C13H17NO2Se in P-1 by r2SCAN+rVV10 shifted to the HSE06 gap => long-wavelength limit of the optical refractive index n_∞ 1.76, high-frequency dielectric constant 3.11, index of refraction at 589 nm 1.82, Δn(λ → ∞) 0.281, refractive-index anisotropy at 589 nm 0.349, Abbe number 15
TiCoNi2 in P4/mmm by r²SCAN => CIE L* 86, CIELAB a* 0.00, CIE 1976 b* coordinate 3, chroma C* 3
La5CuZn4 in P4/mmm by r²SCAN => unscreened plasma energy of the conduction electrons 4.23 eV, lowest unscreened intraband plasma energy over electric-field directions 3.76 eV, lowest plasmon energy 11.71 eV, plasmonic quality factor −ε_1/ε_2 at 633 nm 0.16, solar absorptance α_s (opaque) 38 %, light transmittance τ_v of a 10 nm layer 22 %
SrNi(CO3)2 in R-3 by r2SCAN+U => mean atoms-in-molecules (AIM) charge on Sr 1.70 e, mean atoms-in-molecules (AIM) charge on Ni 1.44 e, mean atoms-in-molecules (AIM) charge on C 2.36 e, mean atoms-in-molecules (AIM) charge on O -1.31 e
Ba2NiRuO6 in P6_3/mmc by r2SCAN+U => net magnetic moment μ 0.0 μ_B/atom
Y6InAl in P4/mmm by r²SCAN => magnetization 0.17 T, spin polarization at the Fermi level 41 %
NiZn5 in P-62m by r²SCAN => ε′(633 nm) 1.5, dielectric loss factor ε″ at 633 nm wavelength 14
Cu6Ga2Al in C2/m by r²SCAN => Bader volume averaged over Cu sites 12.8 Å^3, Bader volume averaged over Ga sites 13.7 Å^3, Bader volume averaged over Al sites 8.0 Å^3